DFT results

r²SCAN molecular dynamics predicts that the recoil ejection of Al from the surface of clean α-Al2O3(0001) surface (cell 1.37 nm², 0 K, highest Al in the slab (3 Al-O bonds to the surface) recoiling with 24.06 eV at 50° from the outward normal, azimuth random and open, single trajectory) has a kinetic energy of the Al along the normal (at 6.42 fs) of 10.14 eV, a kinetic energy of the Al along the normal (at 11.98 fs) of 9.54 eV, a kinetic energy of the Al along the normal (at 18.84 fs) of 6.81 eV, a kinetic energy of the Al along the normal (at 26.41 fs) of 5.22 eV, a kinetic energy of the Al along the normal (at 35.58 fs) of 3.84 eV and a kinetic energy of the Al along the normal (at 45.47 fs) of 2.82 eV.